formula  symmetry  system  method  remark  result  expt.
rutile O2Sn  -  N-vacancy pair (N_O–V_O)  hybrid DFT (HSE06)  at or just beyond a band edge in HSE06  (+/−) CTL above the VBM 3.03 eV; (+/−) CTL below the CBM -0.19 eV  -
AlCdSbSe (11-20)  R3m  top layer AlCdSbSe, then AlCdSbSe, from the bulk band edges  hybrid DFT (HSE06)  -  IP 5.40 eV  -
C2Mn3 (01-12)  R-3c  top layer Mn, then C  DFT (r2SCAN)  -  mean in-plane tensile surface stress 3.3 N/m  -
B4Co4Y (100)  P42/nmc  top layer B, then half a layer of Co and YCo2B2  DFT (r2SCAN)  -  mean in-plane tensile surface stress 1.1 N/m  -
Al2B2Fe3 (001)  P2/m  top layer Al, then Fe  DFT (r2SCAN)  -  electron work function 4.05 eV  -
Ca2Bi2O2S3  C2/m  (10-1) surface, ending in Ca over O, from the bulk band edges  DFT (r2SCAN)  -  E_vac − E_CBM 2.41 eV  -
α-AgS2Sb  C2/c  Ag-on-Sb antisite defect (Ag_Sb), in the growth environment that most promotes this defect  r2SCAN with HSE06 band edges  further charges may be stable  formation energy at the VBM for charge state 0 1.60 eV; formation energy at the VBM for charge state -2 2.76 eV  -
Ba2GaS5Sb (011)  Pnma  top layer BaS, then SbS2  r2SCAN+rVV10  -  out-of-plane displacement of outer sulfur atoms (positive away from the slab centre) -0.05 angstrom; out-of-plane displacement of outer barium atoms (positive away from the slab centre) -0.19 angstrom  -
4H-CSi  -  W-for-C substitution (W_C), Wyckoff site 2b, x = 1/3, y = 2/3, z = 0.44  DD-RSH-CAM  further charges may be stable  (3+/2+) CTL above the VBM 0.71 eV; (3+/2+) CTL below the CBM 2.64 eV; (2+/+) CTL above the VBM 1.39 eV; (2+/+) CTL below the CBM 1.96 eV; (+/0) CTL above the VBM 1.89 eV; (+/0) CTL below the CBM 1.47 eV  CSi (4H, P63mc): defect level below the conduction band 1.45 eV (for W, deep donor (+/0), approximate optical photoionization threshold, photo-induced absorption threshold)
rocksalt BaS  Fm-3m  Cl-for-S substitution (Cl_S), in the growth environment that most promotes this defect  r2SCAN+rVV10 with HSE06 band edges  -  defect formation energy at mid-gap -1.29 eV  -
Al3.5B0.5C3  R-3m  random alloy  DFT (r2SCAN)  -  mean atomic volume 11.0 A^3/atom  -
LiCa7Ge3H3  Pnma  As on Ge's site, site 4c at 0.39 0.25 0.42, in the growth that favours it most  r2SCAN with HSE06 band edges  -  formation energy at the VBM for charge state +1 -0.78 eV; formation energy at the VBM for charge state 0 0.45 eV  -